Computed values

At the DFT (PBEsol) level, CoPt2 (space group No. 139) shows a mean atomic volume of 13.6 A^3/atom.